Computed values

hexagonal intermetallic MgScCu2 [P63/mmc, hexagonal] by HSE06 hybrid DFT (remark: doubtful: it includes the strain energy of another functional's geometry) -> E_f -0.2 eV atom⁻¹